DFT results

Formula  Case  Functional  Remark  Result
Σ41 (338)[1-10] symmetric tilt grain boundary in bcc Mo  -  LAK + Landauer transport  the same calculation in r2SCAN missed its lab check  area-specific resistance 0.800 fΩ m²; average reflection probability R 48.4 %; specific Landauer conductance (per unit area) 0.6042 ×10¹⁵ S/m²
two-terminal structure with fcc Cu(111) leads joined by a bcc Ta(110) film of 2 atomic layers  bottom-up layer order, 14:10:14 surface meshes in the common cell, largest strain 2.1%, in-plane misorientation of close-packed rows 9° between layers 1 and 2 and 9° between layers 2 and 3, twinned electrodes  LAK + Landauer transport  the same calculation in r2SCAN missed its lab check on sharp joins of pure metals; an idealized interface  area-specific resistance 1.90 fΩ m²; average reflection probability R 68.0 %; specific Landauer conductance (per unit area) 0.3579 ×10¹⁵ S/m²
(31-43) twinning boundary in Re (hcp)  -  LAK + Landauer transport  the same calculation in r2SCAN missed its lab check  area-specific resistance 1.46 fΩ m²; average reflection probability R 61.8 %; specific Landauer conductance (per unit area) 0.4219 ×10¹⁵ S/m²
Rh/Si/Rh sandwich with fcc (111) leads and an Si coverage of 3.6 atoms/nm²  aligned leads with parallel close-packed rows, layers given bottom to top  LAK + Landauer transport  the same calculation in r2SCAN missed its lab check on sharp joins of pure metals; an idealized interface; a lower structure may exist  area-specific resistance 0.239 fΩ m²; average reflection probability R 34.6 %; specific Landauer conductance (per unit area) 1.449 ×10¹⁵ S/m²
C54 TiSi2(001)-on-C54 TiSi2(001) contact with 6.8 × 10¹⁴ atoms cm⁻² of interfacial fluorine  bottom layer first, close-packed atomic rows parallel, lattice parameters ordered a < b < c  r2SCAN + Landauer transport  this method missed its lab check on sharp joins of pure metals; an idealized interface; a lower structure may exist  area-specific resistance 2.53 fΩ m²; average reflection probability R 57.7 %; specific Landauer conductance (per unit area) 0.2279 ×10¹⁵ S/m²
the asymmetric 61.9° grain boundary (1 -5 5)/(-7 -1 1) (Σ17) in fcc Ag  -  r2SCAN + Landauer transport  this method missed its lab check  area-specific resistance 0.152 fΩ m²; mean reflection coefficient for electrons arriving from the (1 -5 5) grain 13.5 %; mean reflection coefficient for electrons arriving from the (-7 -1 1) grain 10.3 %; specific Landauer conductance (per unit area) 0.7814 ×10¹⁵ S/m²
rock-salt TiN(001) / C11b MoSi2(110) junction  lower crystal first, 12:6 ratio of surface cells, max. strain 2%, 3° between close-packed directions of adjacent crystals  r2SCAN + Landauer transport  this method missed its lab check on sharp joins of pure metals; an idealized interface; sensitive to the cell, as the crystal has few channels  area-specific resistance 8.19 fΩ m²; average reflection probability for electrons incident from the lower TiN 93.3 %; R̄ (incident from the upper MoSi2) 30.9 %; specific Landauer conductance (per unit area) 0.07585 ×10¹⁵ S/m²
Σ29 (423)[11-2] symmetric tilt grain boundary in bcc W  -  PBEsol + Landauer transport  the same calculation in r2SCAN missed its lab check  area-specific resistance 1.43 fΩ m²; average reflection probability R 56.9 %; specific Landauer conductance (per unit area) 0.3966 ×10¹⁵ S/m²
hcp-Ru(0001)/rocksalt-TaN(001) (4 atomic layers)/hcp-Ru(0001) junction  films in order from the bottom, supercell of 15/10/15 surface cells, strained ≤ 1.8% to match, close-packed rows of each film at 4° then 4° to those of the film below  PBEsol + Landauer transport  the same calculation in r2SCAN missed its lab check on sharp joins of pure metals; an idealized interface  area-specific resistance 5.00 fΩ m²; average reflection probability R 89.3 %; specific Landauer conductance (per unit area) 0.1788 ×10¹⁵ S/m²
the Σ43 (335)[1-10] symmetric tilt grain boundary in CsCl-type IrAl  -  LAK + Landauer transport  the same calculation in r2SCAN missed its lab check on pure metals' clean boundaries; may not be converged  area-specific resistance 5.46 fΩ m²; average reflection probability R 60.7 %; specific Landauer conductance (per unit area) 0.1111 ×10¹⁵ S/m²
Σ3 (22-1)/(001)[1-10] asymmetric tilt grain boundary in fluorite NiSi2  -  LAK + Landauer transport  the same calculation in r2SCAN missed its lab check on pure metals' clean boundaries  area-specific resistance 3.49 fΩ m²; mean reflection coefficient for electrons arriving from the (22-1) grain 66.0 %; mean reflection coefficient for electrons arriving from the (001) grain 62.5 %; specific Landauer conductance (per unit area) 0.1844 ×10¹⁵ S/m²
hcp Ru(0001) / 4 atomic planes of fcc Rh(111) / hcp Ru(0001) junction  ordered bottom → top, strained ≤0.4%, close-packed directions in parallel  LAK + Landauer transport  the same calculation in r2SCAN missed its lab check on sharp joins of pure metals; an idealized interface  area-specific resistance 0.294 fΩ m²; average reflection probability R 32.9 %; specific Landauer conductance (per unit area) 1.121 ×10¹⁵ S/m²
Σ19 (116)[1-10] symmetric tilt grain boundary in CsCl-type NiAl  -  PBEsol + Landauer transport  the same calculation in r2SCAN missed its lab check on pure metals' clean boundaries  area-specific resistance 0.527 fΩ m²; average reflection probability R 34.4 %; specific Landauer conductance (per unit area) 0.6525 ×10¹⁵ S/m²
the bcc Mo(110) / 4 atomic planes of fcc Al(111) / bcc Mo(110) junction  listed from the bottom up, strained by up to 2.8%, close-packed rows parallel  PBEsol + Landauer transport  the same calculation in r2SCAN missed its lab check on sharp joins of pure metals; an idealized interface; a layer is distorted or partly rebuilt  area-specific resistance 1.22 fΩ m²; average reflection probability R 59.6 %; specific Landauer conductance (per unit area) 0.4866 ×10¹⁵ S/m²
fcc Ir(111)/Ta-terminated NaCl-type TaN(111) (7 atomic layers)/fcc Ir(111) stack  bottom-up layer order, 4:3:4 surface meshes in the common cell, largest strain 0.7%, in-plane misorientation of close-packed rows 30° between layers 1 and 2 and 30° between layers 2 and 3, twinned electrodes  r2SCAN + Landauer transport  this method missed its lab check on sharp joins of pure metals; an idealized interface  area-specific resistance 1.25 fΩ m²; average reflection probability R 70.2 %; specific Landauer conductance (per unit area) 0.5602 ×10¹⁵ S/m²
the Σ41 (443)[1-10] symmetric tilt grain boundary in CsCl-type RuAl  -  LAK + Landauer transport  the same calculation in r2SCAN missed its lab check on pure metals' clean boundaries  area-specific resistance 1.44 fΩ m²; average reflection probability R 66.5 %; specific Landauer conductance (per unit area) 0.4633 ×10¹⁵ S/m²
Si-terminated fluorite NiSi2(111) / 4 atomic planes of hcp Ru(0001) / Si-terminated fluorite NiSi2(111) junction  bottom-up layer order, 7:13:7 surface meshes in the common cell, largest strain 2.2%, in-plane misorientation of close-packed rows 5° between layers 1 and 2 and 5° between layers 2 and 3, crystal axes of the two leads aligned  LAK + Landauer transport  the same calculation in r2SCAN missed its lab check on sharp joins of pure metals; an idealized interface  area-specific resistance 4.54 fΩ m²; average reflection probability R 72.4 %; specific Landauer conductance (per unit area) 0.1596 ×10¹⁵ S/m²
the asymmetric 78° grain boundary (1 -2 11)/(6 1 -11) in Os2Al3-type Ru2Al3  -  PBEsol + Landauer transport  the same calculation in r2SCAN missed its lab check on pure metals' clean boundaries; a form of nearly equal energy has another resistance  area-specific resistance 3.66 fΩ m²; mean reflection coefficient for electrons arriving from the (1 -2 11) grain 59.5 %; mean reflection coefficient for electrons arriving from the (6 1 -11) grain 64.2 %; specific Landauer conductance (per unit area) 0.1689 ×10¹⁵ S/m²
Σ11 (113)[1-10] symmetric tilt grain boundary in rock-salt HfN  -  PBEsol + Landauer transport  the same calculation in r2SCAN missed its lab check on pure metals' clean boundaries  area-specific resistance 4.48 fΩ m²; average reflection probability R 83.5 %; specific Landauer conductance (per unit area) 0.1863 ×10¹⁵ S/m²
the (10-13) twin boundary in WC-type WC  -  PBEsol + spin-orbit coupling + Landauer transport  the same calculation in r2SCAN missed its lab check on pure metals' clean boundaries  area-specific resistance 9.63 fΩ m²; average reflection probability R 70.6 %; specific Landauer conductance (per unit area) 0.07330 ×10¹⁵ S/m²
(321) twin in C11b-type WSi2  -  LAK + Landauer transport  the same calculation in r2SCAN missed its lab check on pure metals' clean boundaries; sensitive to the cell, as the crystal has few channels  area-specific resistance 29.5 fΩ m²; average reflection probability R 79.5 %; specific Landauer conductance (per unit area) 0.02694 ×10¹⁵ S/m²
interface between fcc Rh(111) and C49-type ZrSi2(001)  lower crystal first, 17:4 ratio of surface cells, max. strain 2.2%, 11° between close-packed directions of adjacent crystals  r2SCAN + Landauer transport  this method missed its lab check on sharp joins of pure metals; an idealized interface; may not be converged; it has moments that may be an artifact  area-specific resistance 3.46 fΩ m²; average probability that an electron coming from the lower Rh is reflected 91.0 %; R̄ (incident from the upper ZrSi2) 46.0 %; specific Landauer conductance (per unit area) 0.1980 ×10¹⁵ S/m²
Si substituting for Co at the asymmetric 61.9° grain boundary (1 -5 5)/(-7 -1 1) (Σ17) in fluorite CoSi2  3.96 antisites per square nanometer, most stable of the structures examined  r2SCAN + Landauer transport  this method missed its lab check on pure metals' clean boundaries; may not be converged  area-specific resistance 2.25 fΩ m²; mean reflection coefficient for electrons arriving from the (1 -5 5) grain 64.3 %; mean reflection coefficient for electrons arriving from the (-7 -1 1) grain 64.0 %; specific Landauer conductance (per unit area) 0.2854 ×10¹⁵ S/m²
the rock-salt ZrN(001) / fcc Rh(111) junction  listed from the bottom up, matched at 3:5 surface cells, strained by up to 1.2%, each crystal's close-packed rows turned from the last one's by 14°  r2SCAN + Landauer transport  this method missed its lab check on sharp joins of pure metals; an idealized interface; it has moments that may be an artifact  area-specific resistance 8.36 fΩ m²; average reflection probability for electrons incident from the lower ZrN 89.5 %; average electron reflection coefficient, incident from the top Rh 95.0 %; specific Landauer conductance (per unit area) 0.1103 ×10¹⁵ S/m²
Ag(111)/Cu(111) interface between fcc Ag and fcc Cu  lower crystal first, 3:4 ratio of surface cells, max. strain 0.3%, 30° between close-packed directions of adjacent crystals  LAK + Landauer transport  the same calculation in r2SCAN missed its lab check; an idealized interface  area-specific resistance 0.262 fΩ m²; average probability that an electron coming from the lower Ag is reflected 10.7 %; average electron reflection coefficient, incident from the top Cu 29.9 %; specific Landauer conductance (per unit area) 0.7774 ×10¹⁵ S/m²
bcc-W(110)/W2C/bcc-W(110) with a roughly 10 Å melt-quenched W2C layer  ground state among 3 small samples only, first-named layer at the bottom, close-packed rows parallel across the stack  r2SCAN + Landauer transport  this method missed its lab check on sharp joins of pure metals; a learned potential made the glass; the film has reacted with the leads  area-specific resistance 3.07 fΩ m²; average reflection probability R 71.1 %; specific Landauer conductance (per unit area) 0.2315 ×10¹⁵ S/m²
two-terminal structure with fcc Ir(111) leads joined by a bcc W(110) film of 2 atomic layers  bottom-up layer order, 15:14:15 surface meshes in the common cell, largest strain 1.8%, in-plane misorientation of close-packed rows 11° between layers 1 and 2 and 11° between layers 2 and 3, twinned electrodes  LAK + Landauer transport  the same calculation in r2SCAN missed its lab check on sharp joins of pure metals; an idealized interface  area-specific resistance 1.57 fΩ m²; average reflection probability R 74.4 %; specific Landauer conductance (per unit area) 0.4726 ×10¹⁵ S/m²
(0 0 1)/(-7 7 2) asymmetric tilt grain boundary with a 78.6° misorientation about [110] in fcc Cu  -  LAK + Landauer transport  the same calculation in r2SCAN missed its lab check; a lower structure may exist; may depend on the cell's size  area-specific resistance 0.157 fΩ m²; mean reflection coefficient for electrons arriving from the (0 0 1) grain 13.2 %; mean reflection coefficient for electrons arriving from the (-7 7 2) grain 16.9 %; specific Landauer conductance (per unit area) 0.9598 ×10¹⁵ S/m²
the Σ3 (441)/(225)[1-10] asymmetric tilt grain boundary in fcc Au  -  PBEsol + Landauer transport  the same calculation in r2SCAN missed its lab check  area-specific resistance 0.120 fΩ m²; mean reflection coefficient for electrons arriving from the (441) grain 10.6 %; mean reflection coefficient for electrons arriving from the (225) grain 8.61 %; specific Landauer conductance (per unit area) 0.7976 ×10¹⁵ S/m²
the fcc Cu(111) / B20 PtAl(001) junction  listed from the bottom up, matched at 17:4 surface cells, strained by up to 1.9%, each crystal's close-packed rows turned from the last one's by 6°  LAK + Landauer transport  the same calculation in r2SCAN missed its lab check on sharp joins of pure metals; an idealized interface; sensitive to the cell, as the crystal has few channels  area-specific resistance 7.16 fΩ m²; average probability that an electron coming from the lower Cu is reflected 91.2 %; R̄ (incident from the upper PtAl) 49.9 %; specific Landauer conductance (per unit area) 0.09852 ×10¹⁵ S/m²
Σ3 [1-10] (331)/(5 5 11) asymmetric tilt boundary in fcc aluminum  -  r2SCAN + Landauer transport  this method missed its lab check  area-specific resistance 0.225 fΩ m²; mean reflection coefficient for electrons arriving from the (331) grain 22.8 %; mean reflection coefficient for electrons arriving from the (5 5 11) grain 25.2 %; specific Landauer conductance (per unit area) 1.064 ×10¹⁵ S/m²
the asymmetric 44.4° grain boundary (1 -11 5)/(-1 -1 1) (Σ21) in L12 Al3Sc  -  r2SCAN + Landauer transport  this method missed its lab check on pure metals' clean boundaries  area-specific resistance 1.93 fΩ m²; mean reflection coefficient for electrons arriving from the (1 -11 5) grain 53.0 %; mean reflection coefficient for electrons arriving from the (-1 -1 1) grain 50.5 %; specific Landauer conductance (per unit area) 0.2685 ×10¹⁵ S/m²